Simulation summary

crystal  space group  method  result
MgHf<sub>3</sub>  I4/mmm, No. 139  DFT (r2SCAN)  mean net atomic charge of Mg from Bader analysis 1.48 e; mean net atomic charge of Hf from Bader analysis -0.49 e
Sr<sub>2</sub>NiPt<sub>3</sub>Sn<sub>4</sub>  P-4m2, No. 115  DFT (r2SCAN)  shortest Ni–Sn distance 2.63 Å; shortest Pt–Sn distance 2.63 Å; shortest Sr–Ni distance 3.47 Å
YAuSnTe<sub>3</sub>  P2<sub>1</sub>/m, No. 11  r²SCAN + spin-orbit coupling  energy separation of the spin-split valence bands 0.00 meV; k-linear spin-splitting coefficient of the valence band 0.00 eV Å; spin-splitting energy ΔE (CB) 0.00 meV; conduction band spin splitting parameter α<sub>c</sub> 0.00 eV Å
CaSc<sub>3</sub>Se<sub>4</sub>  Cmmm, No. 65  DFT (r2SCAN)  fraction of daylight transmitted by a 10-nm-thick film 87 %; width of the photon-energy range with hyperbolic dispersion 0.00 eV; mean imaginary part of the interband dielectric function from 800 to 2500 nm 6.5
LaNiSn<sub>3</sub>  Cmmm, No. 65  DFT (r2SCAN)  Bader volume averaged over La sites 23.8 Å^3; Bader volume averaged over Ni sites 16.6 Å^3; Bader volume averaged over Sn sites 27.2 Å^3
K2MnW3O12  R-3m  r²SCAN+U  density of states effective mass for electrons 1.4 m_0; CB effective density of states at room temperature 4.2e+19 per cm³; splitting between the lowest CB and the next like-spin CB 0.00 eV; opposite-spin CB edge relative to the overall CB minimum 0.92 eV; valence-band hole effective mass 3.1 m_0; hole DOS effective mass 7.0 m_0
Y<sub>6</sub>Pd<sub>5</sub>Au  Immm, No. 71  DFT (r2SCAN)  C11 140 GPa; C12 72.9 GPa; C13 77.2 GPa; C22 144 GPa; C23 72.6 GPa; C33 140 GPa
Pd<sub>2</sub>Tl  Pnma, No. 62  DFT (r2SCAN)  mean imaginary part of the interband dielectric function from 800 to 2500 nm 37
Cr2MoO8  Cm  r²SCAN+U+rVV10  C46 -2.2 GPa
BaAu2Te2  I41/amd  r²SCAN+rVV10  Bader volume averaged over Ba sites 28.8 Å^3; Bader volume averaged over Au sites 32.9 Å^3; Bader volume averaged over Te sites 38.9 Å^3
Sr<sub>2</sub>SnGeTe<sub>4</sub>  P2/m, No. 10  r²SCAN+rVV10  shortest Ge–Te distance 3.09 Å; shortest Sn–Te distance 3.17 Å; shortest Sr–Te distance 3.27 Å
NaSrCmWO<sub>6</sub>  F-43m, No. 216  DFT (r2SCAN)  energy above the hull (EAH) 208 meV atom⁻¹; E<sub>coh</sub> per atom 5.84 eV atom⁻¹; density 8.22 g cm⁻³; M<sub>tot</sub> 0.00 μB per formula unit; formation energy with SOC -2.655 eV atom⁻¹
CsMnSn2Cl8  P-1  hybrid DFT (HSE06)  max. abs. magnetic moment per Mn atom (within atomic spheres) 3.72 μB
Ni<sub>3</sub>Zn<sub>2</sub>Si  Cmmm, No. 65  DFT (r2SCAN)  shortest Ni–Si distance 2.36 Å; shortest Ni–Zn distance 2.42 Å
Sc<sub>4</sub>Pd<sub>15</sub>Sn  P4/mmm, No. 123  DFT (r2SCAN)  L* 81; color coordinate a* -2; b* value -8; colour coordinate C* (CIELAB) 8
Hf2FeSi2  C2/m  DFT (r2SCAN)  C44 116 GPa; C55 105 GPa; C66 122 GPa; C15 -10.0 GPa; C25 8.9 GPa; C35 7.0 GPa